DFT results

We ran PBEsol on a single Mo adatom on the Cu(100) surface whose outermost layer is one-quarter Pt (remark: not checked against measurements; functionals disagree on its spin; the added element's arrangement is assumed) and found that its E<sub>d</sub> (hopping, easiest direction) is 0.707 eV and its E<sub>exch</sub>, barrier for swapping with a top-layer atom is 0.467 eV.